Calculated properties

crystal & space group & case & theory & remark & result \\
\hline
orthorhombic thallium(I) orthovanadate (Tl$_{3}$VO$_{4}$) & Imm2, orthorhombic & mobile holes (h⁺) & r2SCAN+SOC & - & Seebeck coefficient α for a doping density of 1e+18/cm³ at 600 K 664 μV/K; Seebeck coefficient α for a doping density of 1e+19/cm³ at 600 K 467 μV/K; Seebeck coefficient α for a doping density of 1e+20/cm³ at 600 K 274 μV/K; Seebeck coefficient α for a doping density of 1e+21/cm³ at 600 K 119 μV/K \\
rhombohedral In$_{6}$TeO$_{12}$ & R$\bar{3}$, rhombohedral & mobile holes (h⁺) & HSE06+SOC & The holes are so heavy that they may hop rather than move in bands, which the calculation assumes & Seebeck coefficient α for a doping density of 1e+18/cm³ at 600 K 892 μV/K; Seebeck coefficient α for a doping density of 1e+19/cm³ at 600 K 694 μV/K; Seebeck coefficient α for a doping density of 1e+20/cm³ at 600 K 496 μV/K; Seebeck coefficient α for a doping density of 1e+21/cm³ at 600 K 299 μV/K \\
Ba3V2Se8 & R-3m & holes & r2SCAN+SOC & The undoped crystal's own electrons and holes change the coefficient by 10 μV/K or more up to 10¹⁸ per cm³ at 900 K, and the second set's often at heavier doping and lower temperature too. Those values hang on the gap, and on giving electrons and holes the same relaxation time. r2SCAN usually makes a gap too narrow. HSE06 gives these bands a gap of 1.50 eV & Seebeck coefficient α for a doping density of 1e+18/cm³ at 600 K 567 μV/K; Seebeck coefficient α for a doping density of 1e+19/cm³ at 600 K 370 μV/K; Seebeck coefficient α for a doping density of 1e+20/cm³ at 600 K 184 μV/K; Seebeck coefficient α for a doping density of 1e+21/cm³ at 600 K 92 μV/K \\
Ag2HgSnSe4 & Pmn21 & electrons & r2SCAN+SOC & The undoped crystal's own electrons and holes change the coefficient by 10 μV/K or more up to 10¹⁸ per cm³ at 300 K, up to 10¹⁹ at 600 K and up to 10¹⁹ at 900 K, and the second set's often at heavier doping and lower temperature too. Those values hang on the gap, and on giving electrons and holes the same relaxation time. r2SCAN usually makes a gap too narrow. HSE06 gives these bands a gap of 0.41 eV & Seebeck coefficient α for a doping density of 1e+18/cm³ at 600 K -61 μV/K; Seebeck coefficient α for a doping density of 1e+19/cm³ at 600 K -82 μV/K \\
SrB4O6F2 & P-1 & electrons & HSE06+SOC & - & Seebeck coefficient α for a doping density of 1e+18/cm³ at 600 K -528 μV/K; Seebeck coefficient α for a doping density of 1e+19/cm³ at 600 K -331 μV/K; Seebeck coefficient α for a doping density of 1e+20/cm³ at 600 K -150 μV/K \\
tetragonal AgCd$_{2}$AlTe$_{4}$ & I$\bar{4}$2m, tetragonal & CB electrons & r2SCAN+SOC & - & Seebeck coefficient α for a doping density of 1e+18/cm³ at 600 K -315 μV/K; Seebeck coefficient α for a doping density of 1e+19/cm³ at 600 K -141 μV/K; Seebeck coefficient α for a doping density of 1e+20/cm³ at 600 K -51 μV/K \\
CaNb2O6 & C2/m & holes & HSE06+SOC & - & Seebeck coefficient α for a doping density of 1e+18/cm³ at 600 K 773 μV/K; Seebeck coefficient α for a doping density of 1e+19/cm³ at 600 K 575 μV/K; Seebeck coefficient α for a doping density of 1e+20/cm³ at 600 K 379 μV/K; Seebeck coefficient α for a doping density of 1e+21/cm³ at 600 K 202 μV/K \\
Bi2O2(SO3) & P1 & electrons & HSE06+SOC & - & Seebeck coefficient α for a doping density of 1e+18/cm³ at 600 K -567 μV/K; Seebeck coefficient α for a doping density of 1e+19/cm³ at 600 K -370 μV/K; Seebeck coefficient α for a doping density of 1e+20/cm³ at 600 K -188 μV/K; Seebeck coefficient α for a doping density of 1e+21/cm³ at 600 K -69 μV/K \\
LiNO3 & R-3c & electrons & HSE06+SOC & - & Seebeck coefficient α for a doping density of 1e+18/cm³ at 600 K -787 μV/K; Seebeck coefficient α for a doping density of 1e+19/cm³ at 600 K -589 μV/K; Seebeck coefficient α for a doping density of 1e+20/cm³ at 600 K -390 μV/K; Seebeck coefficient α for a doping density of 1e+21/cm³ at 600 K -196 μV/K \\
RbBe2P3O10 & C2/c & electrons & HSE06+SOC & - & Seebeck coefficient α for a doping density of 1e+18/cm³ at 600 K -503 μV/K; Seebeck coefficient α for a doping density of 1e+19/cm³ at 600 K -308 μV/K; Seebeck coefficient α for a doping density of 1e+20/cm³ at 600 K -131 μV/K \\
CuP4N7 & Pmn21 & holes & r2SCAN+SOC & - & Seebeck coefficient α for a doping density of 1e+18/cm³ at 600 K 780 μV/K; Seebeck coefficient α for a doping density of 1e+19/cm³ at 600 K 582 μV/K; Seebeck coefficient α for a doping density of 1e+20/cm³ at 600 K 383 μV/K; Seebeck coefficient α for a doping density of 1e+21/cm³ at 600 K 180 μV/K \\
orthorhombic GeB$_{3}$ & Imma, orthorhombic & CB electrons & r2SCAN+SOC & - & Seebeck coefficient α for a doping density of 1e+18/cm³ at 600 K -621 μV/K; Seebeck coefficient α for a doping density of 1e+19/cm³ at 600 K -423 μV/K; Seebeck coefficient α for a doping density of 1e+20/cm³ at 600 K -228 μV/K; Seebeck coefficient α for a doping density of 1e+21/cm³ at 600 K -61 μV/K \\